We ran transition-state theory with Eckart tunneling on PW6B95-D3(BJ)//ωB97X-D3(BJ) on the homogeneous gas-phase protolytic reaction between W(OH)Cl4 and H2O producing W(OH)2Cl3 and HCl (remark: the same calculation in ωB97M-V missed its lab check on rates; strong spin-orbit coupling is left out) and found that its log₁₀ of the second-order rate constant (cm³ molecule⁻¹ s⁻¹) in the infinite-pressure limit at 100 °C is -15.0, its log₁₀ of the second-order rate constant (cm³ molecule⁻¹ s⁻¹) in the infinite-pressure limit at 200 °C is -14.7, its log₁₀ of the second-order rate constant (cm³ molecule⁻¹ s⁻¹) in the infinite-pressure limit at 300 °C is -14.5 and its log₁₀ of the second-order rate constant (cm³ molecule⁻¹ s⁻¹) in the infinite-pressure limit at 400 °C is -14.3.